[GGA-PBE] Sn4S5Se3 (R3m), +0.8% biaxial strain in the (0001) plane: CBM effective mass = 0.35 m₀
[r²SCAN] VIn2PO8 (#38), +1.2% (001) biaxial strain: CBM effective mass = 0.60 m₀
[GGA-PBEsol] aluminum niobium oxide (AlNbO4) (#119) (remark: doubtful): CBM effective mass = 0.53 m₀
[LDA] lead zirconium titanium oxide (Pb2ZrTiO6) (#25) (remark: doubtful): CBM effective mass = 0.86 m₀
[LDA (VWN)] 3R-MoSe2, +1.5% (0001) biaxial strain, out-of-plane dimension fixed: CBM effective mass = 0.62 m₀; vs expt.: MoSe2 (P63/mmc): electron mass 0.8 m_e (monolayer)
[LDA] ZrCl4 (P2/c), +2.4% shear strain between [001] and [010]: CBM effective mass = 2.21 m₀
[r²SCAN] MoSeTe, 2D sheet, in-plane εxx = εyy = +1.2%: CBM effective mass = 0.50 m₀
[r2SCAN+D3(BJ)] GeSi3O8 (#143), 6 GPa: CBM effective mass = 0.59 m₀
[GGA-PBE] bismuth aluminum oxide (Bi3AlO6) (#146): CBM effective mass = 1.54 m₀
[rev-vdW-DF2] ScBN2 (Aem2), on the lattice of GaBN2: CBM effective mass = 0.50 m₀
[GGA-PBEsol] magnesium zinc tin oxide (MgZnSn2O6) (#8): CBM effective mass = 0.24 m₀
[GGA-PBE] HfZr2SiO8 (P-4m2): CBM effective mass = 0.39 m₀
[LDA (VWN)] β-SiC: CBM effective mass = 0.29 m₀; vs expt.: electron mass 0.32 m_e (3C, conductivity)
[GGA-PBE] lead zirconium tin oxide (Pb2ZrSnO6) (#99): CBM effective mass = 0.36 m₀
[r²SCAN] YSc3GaN5 (R3m), on the lattice of YSc3InN5: CBM effective mass = 0.35 m₀
[r²SCAN] lead tin titanium oxide (Pb2SnTiO6) (#6): CBM effective mass = 0.61 m₀
[GGA-PBE] silver copper iodide (Ag3CuI4) (#215), +0.8% (110) biaxial strain: CBM effective mass = 0.17 m₀
[r²SCAN] ScAlO3 (P63/mmc): CBM effective mass = 1.42 m₀
[GGA-PBEsol] gallium aluminum nitride (GaAlN2) (#5): CBM effective mass = 0.24 m₀
[GGA-PBEsol] α-alane (AlH3), -1.6% (0001) biaxial strain: CBM effective mass = 0.32 m₀
[optB88-vdW] TiSiO4 (#5), +1% (010) biaxial strain (remark: doubtful): CBM effective mass = 2.03 m₀
[GGA-PBEsol] Zn3Cd3S5Se (#156), under uniaxial strain of +3% in the [11-20] direction, other dimensions fixed: CBM effective mass = 0.12 m₀
[GGA-PBEsol] Si3CO8 (#5): CBM effective mass = 0.53 m₀
[AM05] tin scandium selenide (Sn2Sc2Se5) (#8): CBM effective mass = 0.76 m₀